DFT results

Crystal, Functional, Remark, Segregation energy referenced to the identical defect in bulk MoSi2 (negative values favor segregation) [eV]
diffusion of the pair of substitutional Sb and a vacancy on Si sites along the (112)[1-10] symmetric tilt grain boundary in C11b MoSi2, RPBE, not checked against measurements, -2.97